Calculated properties

Within bond-order (force field), zinc telluride (ZnTe) (P6422) (+6.75% shear strain between [0001] and [1-100]) (remark: doubtful: it relaxed to a cell whose proportions differ from the given one's by over 8%) is found to have an energy relative to the unstrained cell of 9.199 meV/atom and a shear stress of 1.767 GPa. Al2Cu4Y (I4/mmm) was studied in GGA-PBEsol, where its energy of formation equals -0.36 eV per atom. MoSi2V (P2/m) was studied in LAK (remark: doubtful: it includes the strain energy of another functional's geometry), where its energy of formation equals -0.10 eV per atom. C3GeSi3Sn (Cm) was studied in HSEsol, where its calculated band gap equals 0.51 eV.